Computed values

Calculations on monoclinic Sr₂PdIn₃ (Cm, No. 8) with r2SCAN yield an elastic stiffness constant C44 of 28.5 GPa, an elastic stiffness constant C55 of 22.3 GPa, an elastic stiffness constant C66 of 23.2 GPa, an elastic stiffness constant C15 of -3.3 GPa, an elastic stiffness constant C25 of 13.0 GPa and an elastic stiffness constant C35 of -7.3 GPa.
With r²SCAN+U, we obtain for monoclinic NiP₂O₇ (P2₁, No. 4) an elastic stiffness constant C44 of 82.0 GPa, an elastic stiffness constant C55 of 48.5 GPa, an elastic stiffness constant C66 of 76.9 GPa, an elastic stiffness constant C15 of -19.3 GPa, an elastic stiffness constant C25 of -29.0 GPa and an elastic stiffness constant C35 of -12.3 GPa.